DFT results

At the PBEsol+DMFT level, monoclinic platinum palladium telluride (PtPdTe4) (P21/c) shows a computed band-gap energy of 0.00 eV.
At the HSE06 level, orthorhombic mercury zinc selenide (HgZnSe2) (Pmc21) shows a computed band-gap energy of 0.95 eV.
At the HSE06 level, Pb3SnS4 (R-3m) (+2.4% biaxial strain in the (0001) plane) shows a computed band-gap energy of 0.32 eV.
At the GW (G0W0@HSE06) level, orthorhombic cadmium tin oxide (Cd2SnO4) (Pbam) (ε_[001] = +0.75%, uniaxial) shows a computed band-gap energy of 2.13 eV.
At the RS-DDH level, tetragonal Sr2ZnSe2F2 (P-4m2) shows a computed band-gap energy of 3.65 eV.
At the HISS+SOC level, trigonal Li3PO4 (P-3m1) shows a computed band-gap energy of 8.56 eV. In the lab, Li3PO4 (γ, Pnma) shows a band gap of 8.0 eV (single crystal).
At the HSEsol level, orthorhombic cadmium bismuth phosphide (CdBiP) (I212121) shows a computed band-gap energy of 0.00 eV.
At the r2SCAN level, orthorhombic La-Ce-Ir-Ga compound LaCeIr2Ga6 (Amm2) (-1% biaxial strain parallel to (001)) shows a computed band-gap energy of 0.00 eV.
According to SOGGA, Pb2Zn2S3Te (R3m) has a computed band-gap energy of 0.00 eV.
According to r2SCAN, cubic W-Mo compound W3Mo (Fm-3m) has a computed band-gap energy of 0.00 eV.
At the WC level, orthorhombic cesium potassium palladium chloride (CsKPdCl4) (Pmmm) (+3% biaxial strain parallel to (001), zero out-of-plane strain) shows a computed band-gap energy of 1.60 eV.
At the HSE06 level, Ru2CuAl3 (Amm2) shows a computed band-gap energy of 0.00 eV.
At the PBEsol level, orthorhombic sodium lead bromide (Na2PbBr4) (Cmmm) shows a computed band-gap energy of 3.11 eV.
At the r²SCAN+D3(BJ)-ATM level, trigonal RbKTeSe (P3m1) shows a computed band-gap energy of 0.72 eV.
According to PBE0-1/3, monoclinic Cs5H3F2 (C2/m) (-2.4% biaxial strain parallel to (001)) has a computed band-gap energy of 5.15 eV.
According to PBE0, trigonal CsGeO6I (P312) (same cell size and shape as RbGeO6I) has a computed band-gap energy of 5.37 eV.